Calculated properties

hybrid DFT (HSE06) predicts that Pd3Ni7 [P-6m2] (remark: doubtful) has a formation energy of -0.1 eV per atom.
MVS gives GeSiC$_3$ [Imm2, No. 44] a density of states within about 0.4 eV of the Fermi level of 0.078 states/eV per atom.
MS1 gives La5Tl3 [I4/mcm] a density of states within about 0.4 eV of the Fermi level of 0.985 states/eV per atom.
r2SCAN+D3(BJ) predicts that the (11-20) surface of In4PSb3 [R3m] (11.2 Å film) has an electron affinity of 4.0 eV.
hybrid DFT (HSE06) gives neutral $\mathrm{V_{Cd}}$ (next to 3 S and 1 Te) in Cd$_2$Hg$_3$STe$_4$ [Cm, No. 8] (30 atoms per supercell) a theoretical widest gap near the Fermi level of 0.650 eV and a theoretical gap between filled and empty levels of 0.000 eV.
MACE-MPA-0 (machine-learned potential) predicts that ordered Pd$_3$Se$_{0.5}$S$_{0.5}$ [Amm2, No. 38] has a volume of 16 Å³ per atom.
DFT (r2SCAN) predicts that Cs$_2$SnBr$_4$I$_2$ [I4/mmm, No. 139] has a volume of 40 Å³ per atom.
HISS predicts that a (11$\bar{2}$0)-oriented Sn$_2$GeSe$_3$ surface [P3m1, No. 156] (slab thickness = 4.1 Å) has an electron affinity of 3.6 eV.
DFT (PBEsol) gives a (010)-oriented slab of magnesium platinum silver oxide (Mg$_2$PtAg$_3$O$_6$) (approximately 14 Å in thickness, {11-20}-oriented with respect to the parent hexagonal axes) a lattice constant a of 5.297 Å, a lattice constant b of 6.368 Å, a mean distance to the nearest neighbour of 2.008 Å and a height between the outermost atoms of 12.13 Å.
DFT (r2SCAN) gives a (110)-oriented intermetallic La$_2$YNi surface [P4mm, No. 99] (slab thickness = 4.9 Å) a mean distance to the nearest neighbour of 2.737 Å, a distance between the film's outermost nuclei of 2.786 Å and a shortest distance between two atoms of 2.581 Å.
PBEsol+SOC gives Zr substituting for Cu in chalcopyrite CuGaS2 [I-42d] (1 in 8) (remark: doubtful: the moment doesn't fit the electron count, so bands are partly filled on this k-mesh) a net spin moment of the cell of 1.663 μB, a largest spin moment on one atom of 0.704 μB and a largest orbital moment on one atom, in size of 0.041 μB.
r2SCAN+rVV10 gives yttrium iron germanide (Y$_4$FeGe$_8$) [Pmm2, No. 25] a density of states within about 0.4 eV of the Fermi level of 0.411 states/eV per atom, a spin polarisation near the Fermi level of -16.24 % and a largest spin moment on one atom of 2.144 μB.
hybrid DFT (HSE06) predicts that a neutral P vacancy (site 2 of 2) in Ga6P2AsSb3 [P1] (24-atom cell) has a theoretical gap between filled and empty levels of 0.000 eV.
DFT (PBEsol) gives a (10$\bar{1}$1)-oriented intermetallic Fe$_2$Ir$_3$ surface [R$\bar{3}$m, No. 166] (slab thickness = 6.9 Å) a magnetic moment of 1.0 μB per atom.
rMS-RPBEl gives Ba substituting for Ca (12-fold site) in SrCa8Mg4 [I4/mmm] (12.5% Ba) a density of states within about 0.4 eV of the Fermi level of 0.983 states/eV per atom.
hybrid DFT (HSE06) predicts that a (001)-oriented B1 PuSb surface (slab thickness = 12.3 Å) has a theoretical band gap of 0.0 eV.
DFT (PBEsol) predicts that a (101)-oriented intermetallic Y$_5$Sc$_4$In$_4$ surface [I4/m, No. 87] (slab thickness = 4.4 Å) has a theoretical band gap of 0.0 eV.
SOGGA11 predicts that a neutral Co vacancy in TiCrCo2 [P4/mmm] (32-atom cell, from the pure elements) (remark: doubtful: it includes the strain energy of another functional's geometry) has a formation energy of 0.9 eV.
DFT (PBEsol) gives Al substituting for Ir in Nb3Ir [Pm-3n] (1 in 8) a substitution energy of 0.8 eV.
DFT (LDA) gives neutral $\mathrm{Ga_{In}}$ (site 4 of 4) in indium gallium aluminum arsenide (In$_4$GaAl$_2$As$_7$) [R3m, No. 160] (42-atom supercell, referenced to the pure elements) (remark: doubtful: it includes the strain energy of another functional's geometry) a formation energy of -0.2 eV.
DFT (PBEsol) gives a (010)-oriented ScAsTe surface [Pnma, No. 62] (slab thickness = 7.8 Å) a theoretical band gap of 0.0 eV.
DFT (r2SCAN) gives a neutral Te vacancy (site 4 of 5) in Zn8SeTe7 [Cm] (32-atom cell, from the pure elements) a formation energy of 3.3 eV.
HISS+SOC gives the (100) surface of lanthanum cobalt nitride (LaCoN$_3$) [P$\bar{1}$, No. 2] (slab thickness = 8.1 Å) a theoretical band gap of 2.0 eV.
hybrid DFT (HSE06) gives a (100)-oriented intermetallic Co$_3$Pt$_4$Ni surface [I4/mmm, No. 139] (slab thickness = 3.8 Å) a work function of 5.1 eV.
MS-B86bl predicts that intermetallic LaPt$_2$Au$_2$ [Immm, No. 71] has a density of states within about 0.4 eV of the Fermi level of 0.395 states/eV per atom.
DFT (PBEsol) predicts that CaZnGa3 [I4mm] (remark: without LO-TO splitting) has a highest zone-center phonon of 245 cm⁻¹.
DFT (PBEsol) gives a neutral Ga vacancy in ScZn2Ga [P4/mmm] (32-atom cell, from the pure elements) a formation energy of 1.9 eV.
hybrid DFT (HSE06) predicts that the (11$\bar{2}$0) surface of scandium silver telluride (ScAgTe$_2$) [P$\bar{3}$m1, No. 164] (slab thickness = 10.4 Å) has a theoretical band gap of 1.4 eV.
DFT (PBEsol) predicts that a (10$\bar{1}$0)-oriented intermetallic TaRu$_5$ surface [P$\bar{6}$2m, No. 189] (slab thickness = 16.4 Å) has a density of states within about 0.2 eV of the Fermi level of 1.055 states/eV per atom.
r2SCAN+SOC gives a neutral Tl-on-Pb antisite in Tl2PbHfSe4 [C2/c] (32-atom cell, from the pure elements) (remark: doubtful: it includes the strain energy of another functional's geometry) a formation energy of 0.9 eV.
DFT (r2SCAN) gives a neutral O vacancy in Cd4Al6O12S [I-43m] (46-atom cell) a largest shift of a host atom of 0.592 Å.
DFT (r2SCAN) gives a (010)-oriented ordered Ga$_{0.8}$Al$_{0.2}$As surface [Cm, No. 8] (slab thickness = 8.1 Å) an electron affinity of 4.0 eV.